Calculated properties

H_i in CoW4B4 (C2/m, monoclinic) was studied in DFT (r2SCAN) (remark: in a cell of 27 atoms), where its H binding energy (one added atom) equals -1.31 eV and its volume change on inserting one H atom equals 2.5 Å3.
Interstitial H in Sc6Nb3C8 (P-31m) was studied in DFT (r2SCAN), where its H binding energy (one added atom) equals 1.42 eV, its volume change on inserting one H atom equals -1.6 Å3 and its change in total magnetic moment of the cell on adding one H atom equals -0.85 Bohr magnetons.